First-principles data

At the DFT (r2SCAN) level, BiLaCaBaO6 [P-1] shows an electron mass (at 10° from [110]) of 0.61 m_e, an electron mass (at 14° from [1−10]) of 0.63 m_e and an electron mass (at 9° from the normal to the ab plane) of 0.75 m_e.
At the r2SCAN+rVV10 level, C13H18N6O [P-1] shows an electron mass (at 9° from b) of 3.0 m_e, an electron mass (at 20° from a) of 8.1 m_e and an electron mass (normal to the ab plane) of 38 m_e.
At the r2SCAN+rVV10 level, Na(H2SO4)3(HSO4) [P1] shows an electron mass (at 12° from the normal to the ac plane) of 0.54 m_e, an electron mass (at 14° from a) of 0.57 m_e and an electron mass (at 13° from c) of 0.59 m_e.
According to r2SCAN+rVV10, the rubidium uranium neptunium selenide Rb3U2NpSe6 [C2/m] has an electron mass (along b) of 0.50 m_e, an electron mass (normal to the bc plane) of 0.57 m_e and an electron mass (along c) of 0.76 m_e.
At the r2SCAN+U level, the potassium cobalt oxide K8Co3O8 [C2/m] shows an electron mass (along b) of 16 m_e.
At the DFT (r2SCAN) level, Rb2AuHF6 [I4/mmm] shows an electron mass (in the ab plane) of 4.7 m_e.
At the r2SCAN+rVV10 level, RbAgGa2Br8 [P-3] shows an electron mass (in the ab plane) of 0.37 m_e and an electron mass (along c) of 0.38 m_e.
According to DFT (r2SCAN), CuHo3SiSe7 [P63] has an electron mass (in the ab plane) of 0.72 m_e and an electron mass (along c) of 0.85 m_e.
At the r2SCAN+rVV10 level, C6H12N10O3 [P-1] shows an electron mass (along a) of 3.8 m_e.
According to r2SCAN+rVV10, the cesium holmium yttrium selenide Cs3HoY2Se6 [C2/m] has an electron mass (along a) of 0.43 m_e, an electron mass (along b) of 0.44 m_e and an electron mass (normal to the ab plane) of 0.57 m_e.
At the r2SCAN+rVV10 level, Be2PtBr8 [C2/m] shows an electron mass (along a) of 10 m_e, an electron mass (along b) of 18 m_e and an electron mass (along c) of 32 m_e.
At the DFT (r2SCAN) level, K2Re3Se6 [C2/c] shows an electron mass (at 5° from c) of 0.86 m_e, an electron mass (at 5° from the normal to the bc plane) of 2.5 m_e and an electron mass (along b) of 8.3 m_e.
At the DFT (r2SCAN) level, zinc carbodiimide (ZnCN2) [R-3m] shows an electron mass (in the ab plane) of 0.78 m_e and an electron mass (along c) of 0.53 m_e.
At the r2SCAN+rVV10 level, AuRb5O2Te [P4/mmm] shows an electron mass (in the ab plane) of 0.89 m_e and an electron mass (along c) of 1.5 m_e.
At the r2SCAN+U level, the manganese vanadium oxide MnVO4 [C2/m] shows an electron mass (along b) of 0.44 m_e and an electron mass (along a) of 2.8 m_e.
At the DFT (r2SCAN) level, Cu2SrSiSe4 [I222] shows an electron mass (along c) of 0.32 m_e, an electron mass (along a) of 0.40 m_e and an electron mass (along b) of 0.53 m_e.
At the DFT (r2SCAN) level, RbClO2 [Cmcm] shows an electron mass (along a) of 0.76 m_e, an electron mass (along b) of 1.2 m_e and an electron mass (along c) of 5.7 m_e.
According to r2SCAN+rVV10, Tl5At2F3 [C2/m] has an electron mass (at 11° from [10−1]) of 0.45 m_e, an electron mass (at 24° from the normal to the ab plane) of 0.53 m_e and an electron mass (along b) of 1.7 m_e.
At the r2SCAN+rVV10 level, Rb2SiSe3 [C2/m] shows an electron mass (at 19° from [101]) of 0.66 m_e, an electron mass (along b) of 0.72 m_e and an electron mass (at 3° from [10−1]) of 2.6 m_e.
At the r2SCAN+rVV10 level, Rb2ZnSnBr6 [R-3] shows an electron mass (in the ab plane) of 0.30 m_e and an electron mass (along c) of 0.33 m_e.
According to DFT (r2SCAN), GaLaOS2 [Pbcm] has an electron mass (along b) of 0.79 m_e, an electron mass (along c) of 0.92 m_e and an electron mass (along a) of 1.3 m_e.
At the r2SCAN+rVV10 level, the cesium rubidium bromide Cs2RbBr3 [P-3m1] shows an electron mass (in the ab plane) of 0.38 m_e and an electron mass (along c) of 0.39 m_e.
According to DFT (r2SCAN), Tl2PbPu3O12 [C2] has an electron mass (along b) of 3.8 m_e.
At the DFT (r2SCAN) level, K2Zr6O13 [C2/m] shows an electron mass (at 12° from the normal to the bc plane) of 1.6 m_e, an electron mass (along b) of 3.0 m_e and an electron mass (at 12° from c) of 5.4 m_e.
At the DFT (r2SCAN) level, GeOSe [I212121] shows an electron mass (along a) of 0.32 m_e, an electron mass (along b) of 0.40 m_e and an electron mass (along c) of 0.44 m_e.
At the r2SCAN+rVV10 level, PbSnH2Cl8 [C2/m] shows an electron mass (along b) of 1.7 m_e, an electron mass (at 18° from c) of 8.4 m_e and an electron mass (at 18° from the normal to the bc plane) of 31 m_e.
At the r2SCAN+U level, MgFeAlO4 [Imma] shows an electron mass (along a) of 16 m_e and an electron mass (along b) of 19 m_e.
According to DFT (r2SCAN), HgAcIO6 [P312] has an electron mass (in the ab plane) of 0.43 m_e and an electron mass (along c) of 0.50 m_e.
According to r2SCAN+rVV10, C19H18O [C2] has an electron mass (along a) of 5.5 m_e, an electron mass (along b) of 8.1 m_e and an electron mass (normal to the ab plane) of 11 m_e.
At the r2SCAN+U level, Tl3Cd2NiF9 [P-3m1] shows an electron mass (in the ab plane) of 0.64 m_e and an electron mass (along c) of 0.62 m_e.
At the r2SCAN+rVV10 level, the rubidium silver tin bromide Rb2AgSnBr5 [Cmc21] shows an electron mass (along a) of 0.29 m_e, an electron mass (along c) of 1.6 m_e and an electron mass (along b) of 36 m_e.
At the r2SCAN+rVV10 level, C12H30IKN6O6 [R-3] shows an electron mass (in the ab plane) of 0.61 m_e and an electron mass (along c) of 0.96 m_e.